Computed values

crystal; symmetry; case; expt.; method; result
stannite Cu2ZnSnS4; -; +2.25% uniaxial strain parallel to [100]; -; r2SCANh; "calculated minimum direct energy gap 1.010 eV; energy relative to the unstrained structure 1.672 meV/atom; uniaxial stress (tension positive) 1.231 GPa"
SiC2N4; No. 224; at a pressure of 4 GPa; -; hybrid DFT (HSE06); calculated minimum direct energy gap 5.556 eV
ferroelectric LiTaO3; No. 161; -0.8% equibiaxial strain in (10-10); unstrained LiTaO3 (R3c): smallest direct gap = 4.9 eV (298 K); evGW0@r2SCAN; calculated minimum direct energy gap 5.958 eV
KRb3Pd2H4; No. 38; -; -; hybrid DFT (HSE06); calculated minimum direct energy gap 1.910 eV